Computed values

A15 V3Sn [Pm-3n], As substituting for Sn, 1 in 8
functional: DFT (r2SCAN)
density of states within about 0.4 eV of the Fermi energy: 1.155 states/eV per atom

Rh5Zn4Si [P4/mmm], (101) surface, 11.6 Å film
functional: DFT (PBEsol)
work function φ: 4.25 eV

ordered SrMg0.5Zn0.5, (110)-oriented slab, thickness of about 8 Å, with substitution of the outermost Mg by In
functional: DFT (r2SCAN)
remark: doubtful
density of states within about 0.2 eV of the Fermi energy: 0.934 states/eV per atom

BaY2O4 [Cmcm]
functional: hybrid DFT (HSE06)
calculated maximum gap around the Fermi energy: 4.434 eV
calculated ε(lowest unoccupied) − ε(highest occupied): 4.434 eV

Sc4Pd2Ag [R-3m]
functional: hybrid DFT (HSE06)
remark: doubtful: it includes the strain energy of another functional's geometry
formation enthalpy: -0.63 eV per atom

InCuAuHf (110) surface [F-43m], 4.6-Å-thick slab
functional: hybrid DFT (HSE06)
remark: doubtful: it includes the strain energy of another functional's geometry
surface formation energy: 1.18 J m⁻²

Fe2CoPt3 [P2/m], (110) surface, 9.2 Å film
functional: hybrid DFT (HSE06)
remark: doubtful: it includes the strain energy of another functional's geometry
surface formation energy: 1.90 J m⁻²

dimagnesium carbide (Mg2C) [Fm-3m], (110) slab, 15.3-Å-thick slab
functional: hybrid DFT (HSE06)
calculated bandgap: 1.32 eV

Ta2Hf6C5N3 [Pm], neutral nitrogen vacancy defect (Vac_N) (site 2 of 3), 32-atom simulation cell
functional: DFT (PBEsol)
density of states within about 0.4 eV of the Fermi energy: 0.277 states/eV per atom

LaBrI2, sulfur replacing bromine (S_Br) in a sheet, sublattice concentration 1/8
functional: DFT (r2SCAN)
ionization potential (IP): 6.60 eV

Sn3ZnPd4La4 [Pm]
functional: r2SCAN+SOC
remark: doubtful: it includes the strain energy of another functional's geometry
formation enthalpy: -0.91 eV per atom

AlZnCu2Se4 [I-42m], tin replacing aluminum (Sn_Al), sublattice concentration 1/4
functional: DFT (PBEsol)
substitutional energy: 0.95 eV

Y5Ir4In [P4/mmm], (110) surface, 4.7 Å film
functional: N12
remark: doubtful
density of states within about 0.2 eV of the Fermi energy: 0.535 states/eV per atom

Fe5Al8 [I-43m], Mn substituting for Al (12-fold site), 1 in 16
functional: DFT (PBEsol)
density of states within about 0.4 eV of the Fermi energy: 0.618 states/eV per atom
near-EF spin polarization: -34.24 %
largest single-site spin moment (m_max): 2.021 μB

PtVHf2Se6Te2 [Pm]
functional: r2SCAN+D3(BJ)
magnetic moment per atom: 0.12 μ_B/atom

CuAuBa2 (110) surface [Fm-3m], 11.0-Å-thick slab
functional: hybrid DFT (HSE06)
remark: doubtful: it includes the strain energy of another functional's geometry
surface formation energy: 0.41 J m⁻²